{"formula": "SrLaFeSnO6", "sg": "No. 7", "case": "Sn_Sr^{×} defect, calculated in a cell of 40 atoms", "xc": "WC", "remark": "not the ground state", "calculated widest gap near the Fermi level [eV]": 0.566, "calculated gap between filled and empty levels [eV]": 0.566}